Simulation summary

formula, symmetry, functional, remark, result
MgIr2In, Fm-3m, GGA-PBEsol, -, elastic constant C44 118.0 GPa; Poisson's ratio (Hill) 0.293; v_L (polycrystal) 4.663 km/s; isotropic aggregate V_S 2.522 km/s; Debye temperature from elastic wave velocities 336.0 K
Hf2InN, R-3m, MACE-MPA-0 (machine-learned potential), -, elastic constant C44 58.44 GPa; Poisson's ratio (Hill) 0.300; v_L (polycrystal) 4.331 km/s; isotropic aggregate V_S 2.317 km/s; Debye temperature from elastic wave velocities 301.0 K
AuPd2Sn, I-4m2, PET-OMat-S (machine-learned potential), -, elastic constant C44 24.40 GPa; Poisson's ratio (Hill) 0.429
Ru4NiPd3Si4, I-42m, PET-OMat-S (machine-learned potential), doubtful: the cell is unstable against strain in DFT, elastic constant C44 38.67 GPa; Poisson's ratio (Hill) 0.406; v_L (polycrystal) 5.127 km/s; isotropic aggregate V_S 2.035 km/s; Debye temperature from elastic wave velocities 285.3 K
VAg2, P6/mmm, SevenNet-0 (machine-learned potential), not the ground state, elastic constant C44 14.26 GPa; Poisson's ratio (Hill) 0.365; v_L (polycrystal) 4.421 km/s; isotropic aggregate V_S 2.037 km/s; Debye temperature from elastic wave velocities 267.0 K
CdHg4Se5, I-4, GGA-PBEsol, -, elastic constant C44 22.16 GPa; Poisson's ratio (Hill) 0.371; v_L (polycrystal) 3.061 km/s; isotropic aggregate V_S 1.386 km/s; Debye temperature from elastic wave velocities 152.0 K
YNi2Ga4, I4/mmm, SevenNet-l3i5 (machine-learned potential), -, elastic constant C44 11.18 GPa; Poisson's ratio (Hill) 0.395; v_L (polycrystal) 4.098 km/s; isotropic aggregate V_S 1.708 km/s; Debye temperature from elastic wave velocities 230.6 K
ordered W1.5Mo1.5AlC2, P-3m1, PET-OMat-S (machine-learned potential), -, elastic constant C44 119.5 GPa; Poisson's ratio (Hill) 0.297; v_L (polycrystal) 5.825 km/s; isotropic aggregate V_S 3.131 km/s; Debye temperature from elastic wave velocities 448.8 K